| crystal | case | functional | remark | initial-state part of the C 1s shift (relative to C bonded to 3 H and O in gaseous SiPh(OMe)3) [eV] |
|---|---|---|---|---|
| surface-hydroxylated m-HfO2(-111) (2.3 OH_t and 2.3 OH_br per nm²) | C atom (in C8H11O2Si; bonded to 3 H and O; one of 2 alike) of the adsorbed product of the step O-H* + SiPh(OMe)3 → O-SiPh(OMe)2* + MeOH, surface concentration Γ = 0.76 nm⁻² | r²SCAN ΔSCF on r²SCAN+rVV10 geometries | not checked against measurements; the product may have lower forms | 0.19 |